First-principles data

DFT-r2SCAN gives the Pb_Ge defect in CaIrO3-type magnesium metagermanate (1-in-6 replacement) a substitution energy of 3.61 eV. DFT-r2SCAN gives orthorhombic Ca2SnSe4 (calcium tin selenide) [Pbam, #55] (remark: doubtful) a hole mass (harmonic mean over directions) of 1.328 m_e. DFT-r2SCAN gives hexagonal Lu-Pt-Sn compound LuPtSn [P-62m, #189] a lattice constant a of 7.402 Å, a lattice constant c of 3.944 Å, a density of 13.01 g/cm³, a mean distance to the nearest neighbour of 2.839 Å and a shortest distance between two atoms of 2.763 Å. In the lab, LuPtSn (P-62m) shows a = 7.382, c = 3.902 Å (Fe2P type). DFT-r2SCAN predicts that a (11-20)-oriented surface of hexagonal Mn-Ir compound MnIr3 [P-6m2, #187] (5.4 Å thick film) has a magnetic moment of 0.86 μB per atom.